{"compound": "scission of surface-bound CH2C(C)CCHCHC(C)CCHO into surface-bound CCHCHC(C)CCHO and CH2CC on Ru(0001)", "method": "rev-vdW-DF2", "remark": "this method missed its lab check", "forward barrier E_a,fwd, referenced to the adsorbed reactant [eV]": 0.75}
{"compound": "the reaction C2H2* → CHC* + H* on Mo(321)", "method": "RPBE//rev-vdW-DF2", "forward barrier E_a,fwd, referenced to the adsorbed reactant [eV]": 0.89, "apparent activation barrier, referenced to the gas-phase reactant [eV]": -2.27}